{"formula": "non-crystalline Ga-Zn oxide of metal composition Ga:Zn = 1:2", "case": "Zn atom (bonded to 4 O; 2.80 Å from the defect) at interstitial H (charge +1; as a hydroxyl; nearest metals Zn at 2.5 Å, Zn at 2.5 Å, Zn at 2.5 Å, Zn at 2.8 Å and Zn at 2.8 Å)", "xc": "r²SCAN", "remark": "not checked against measurements; a learned potential made the glass; without the cell's charged background, about 0.2 eV higher per unit of positive charge; with the core hole its sign may differ", "initial-state Zn 1s binding-energy shift (relative to its element's mean in the defect-free film) [eV]": 0.22, "initial-state Zn 1s binding-energy shift (relative to the same atom without the defect) [eV]": 0.15}
{"formula": "non-crystalline Ga-Zn oxide of metal composition Ga:Zn = 1:5", "case": "Zn atom (bonded to 4 O; 2.51 Å from the defect) at interstitial H (charge +1; as a hydroxyl; nearest metals Zn at 2.3 Å, Zn at 2.5 Å, Zn at 2.5 Å, Zn at 2.6 Å and Zn at 2.7 Å)", "xc": "r²SCAN", "remark": "not checked against measurements; a learned potential made the glass; without the cell's charged background, about 0.2 eV higher per unit of positive charge; with the core hole its sign may differ", "initial-state Zn 1s binding-energy shift (relative to its element's mean in the defect-free film) [eV]": -0.19, "initial-state Zn 1s binding-energy shift (relative to the same atom without the defect) [eV]": 0.27}